Simulation summary

ilmenite NiTiO3 (R-3) by BEEF-vdW -> formation energy per atom -2.14 eV per atom; vs lab value: formation enthalpy -1202.4 kJ/mol (298 K)
ScAgV2O7 (C2) by DD-PBE0 -> calculated widest band gap in the vicinity of the Fermi level 3.584 eV, calculated energy of the lowest unoccupied state relative to the highest occupied state 3.584 eV
WZn6 (Fm-3m), neutral W vacancy, 28-atom cell by HSE06 -> N(E) within ~0.4 eV of EF 0.233 states/eV per atom
Ni5As (C2/m), (110) surface plane, 12.2 Å thin film by PBEsol -> N(E) within ~0.2 eV of EF 1.423 states/eV per atom
In2Ga3AsSb4 (R3m), (11-20) surface plane, 6.6 Å thin film by LDA (remark: doubtful: it includes the strain energy of another functional's geometry) -> specific surface energy 0.64 J/m^2
Rb2LiCrBr6 (P-3m1), (10-10) surface plane, 6.3 Å thin film by HISS -> calculated band gap 3.66 eV
In4GeS3 (I4/mmm), (100) surface, 5.6 Å film by BEEF-vdW (remark: doubtful) -> N(E) within ~0.2 eV of EF 0.253 states/eV per atom
Ti2CuNiAl10 (Pm) by PBEsol -> calculated band gap 0.00 eV
CuAl2-type Ta2Ni (I4/mcm), (100) surface plane, 6.2 Å thin film by HSE06 -> N(E) within ~0.2 eV of EF 0.581 states/eV per atom
MgLaCuGa2 (I-4m2), (100) surface plane, 4.3 Å thin film by HSE06 -> calculated band gap 0.00 eV
CrRh4, (110)-cut slab, parent-cubic {210} orientation, with a thickness of about 13 Å by PBEsol -> calculated band gap 0.00 eV
Sc3InAl4N8 (Pm), O-on-N substitution (O_N) (site 3 of 8), 4.17% O-doped by HSE06 -> calculated widest band gap in the vicinity of the Fermi level 2.323 eV, calculated energy of the lowest unoccupied state relative to the highest occupied state 0.560 eV, net magnetic moment of the simulation cell (spin only) 1 Bohr magnetons, largest atomic spin magnetic moment 0.111 Bohr magnetons